DFT results

AuScSeS (P3m1); DFT (r2SCAN); cell volume per atom 22.2 A^3/atom